Calculations on Cd₂NiReZn₄ (P4/mmm) with r2SCAN meta-GGA yield a density of states within about 0.2 eV of the Fermi energy of 0.379 states/eV per atom. Calculations on Cr₇Ge (Pm3̄) (ε_biax = +2% in the (111) plane) with r2SCAN meta-GGA yield a density of states within about 0.2 eV of the Fermi energy of 0.771 states/eV per atom, a strain energy per atom of 10.10 meV/atom and an average of the two in-plane principal stresses (tension taken as positive) of 6.866 GPa. Calculations on Ge2SiC2 (C2/m) with r2SCAN meta-GGA yield a density of states within about 0.2 eV of the Fermi energy of 0.226 states/eV per atom. Calculations on O₃PbPt (Cmcm) with MACE-MPA-0 (machine-learned potential) yield a mean atomic volume of 13.9 Å3/atom.